Compound & System & Theory & Remark & Sheet deformation energy [eV] \\
\hline
one ruthenium atom on an unsupported 1H-MoS2 monolayer with two neighbouring sulfur vacancies on the upper side & at the top of the penetration barrier & r²SCAN+rVV10 & - & 3.67 \\
Pt/1H-MoTe2 monolayer with one upper-face Te monovacancy (one Pt atom, no substrate) & at the top of the penetration barrier & r²SCAN+rVV10 & - & 2.96 \\
Ag single atom + V_S(top) in free-standing 1T-TiS2 monolayer & at the top of the penetration barrier & r²SCAN+rVV10 & - & 1.91 \\
lone Cr atom on a substrate-free pristine 1T-TiS2 single layer & at the top of the penetration barrier & r²SCAN+rVV10 & - & 3.29 \\
one Pd atom on suspended single-layer 1H-TaS2 containing one Ta vacancy & at the top of the penetration barrier & rev-vdW-DF2 & - & 0.46 \\
Ru adatom on free-standing O-doped 1H-TaS2 monolayer (one upper-face S replaced by O) & at the top of the penetration barrier & rev-vdW-DF2 & - & 3.73 \\
one Cu atom on free-standing monolayer 1H-WSe2 with one W vacancy & at the transition state for passing through & r²SCAN+rVV10 & - & 0.23 \\
one Ti atom on a perfect, vacancy-free 1H-MoS2 ML sheet (freestanding) & at the top of the penetration barrier & r²SCAN+rVV10 & - & 7.41 \\
Ti/h-BN (one Ti atom, pristine unsupported monolayer) & at the top of the penetration barrier & r²SCAN+rVV10 & - & 12.40 \\
one titanium atom on an unsupported 1H-WSe2 monolayer with two neighbouring selenium vacancies on the upper side & at the top of the penetration barrier & r²SCAN+rVV10 & the top is a crossing of two electronic states & 2.76 \\
one Ag atom on free-standing pristine monolayer h-BN, at 2% biaxial tension & at the transition state for passing through & r²SCAN+rVV10 & - & 11.05 \\
individual Ca atom on a free-standing 1H-WS2 membrane with a defect cut from its upper face by removing one W and three S atoms bonded to it & at the top of the penetration barrier & r²SCAN+rVV10 & - & 1.96 \\
one Li atom on free-standing monolayer 1H-MoS2 with two neighbouring S vacancies in the upper face & at the transition state for passing through & r²SCAN+rVV10 & - & 4.57 \\
lone Mo atom on a substrate-free pristine 1T-PtS2 single layer & at the top of the penetration barrier & r²SCAN+rVV10 & - & 2.67 \\
isolated Hf atom on substrate-free 1H-MoS2 single layer with two side-by-side through-thickness S divacancies & at the top of the penetration barrier & r²SCAN+rVV10 & - & 2.78 \\
lone Pd atom on a substrate-free pristine 1T-HfSe2 single layer & at the top of the penetration barrier & r²SCAN+rVV10 & - & 2.20 \\